Simulation summary

When NiFe₅CoMn (P4/mmm, No. 123) is calculated with DFT (PBEsol), the density of states within about 0.4 eV of the Fermi energy is 1.224 states/eV per atom, the spin polarization ratio near the Fermi energy is -5.72 % and the maximum local spin moment is 2.373 Bohr magnetons.

When O incorporated on the C sublattice (O_{C}) in InZrMgC (P6̄m2, No. 187) (1 in 8) is calculated with r2SCAN meta-GGA, the density of states within about 0.4 eV of the Fermi energy is 0.266 states/eV per atom.

When a neutral Al vacancy (next to 8 Al and 4 Ta) in TiTaAl6 (P4/mmm) (32-atom cell) is calculated with r2SCAN meta-GGA, the density of states within about 0.4 eV of the Fermi energy is 0.404 states/eV per atom.

When N incorporated on the O sublattice (N_{O}) (5-fold site) in FeCuBaYO₅ (P4mm, No. 99) (20% N) is calculated with DFT (PBEsol), the density of states within about 0.4 eV of the Fermi energy is 0.304 states/eV per atom, the spin polarization ratio near the Fermi energy is 15.52 %, the net spin magnetic moment per cell is 3.142 Bohr magnetons and the maximum local spin moment is 2.155 Bohr magnetons.

When Hg incorporated on the Pt sublattice (Hg_{Pt}) in PtAsCu₆ (Fm3̄m, No. 225) (1 in 4) is calculated with r2SCAN meta-GGA, the density of states within about 0.4 eV of the Fermi energy is 0.351 states/eV per atom.

We ran DFT (PBE) on VSi5C6 (P-4m2) and found that its density of states within about 0.4 eV of the Fermi energy is 0.219 states/eV per atom.

We ran DFT (PBEsol) on Hf incorporated on the Zr sublattice (Hf_{Zr}) in ordered Zr₀.₅Ti₀.₅Si₂ (F222, No. 22) (1 in 6) and found that its density of states within about 0.4 eV of the Fermi energy is 0.360 states/eV per atom.

When H incorporated on the O sublattice (H_{O}) in rutile-type iridium oxide (1 in 16) is calculated with DFT (PBE), the density of states within about 0.4 eV of the Fermi energy is 0.484 states/eV per atom.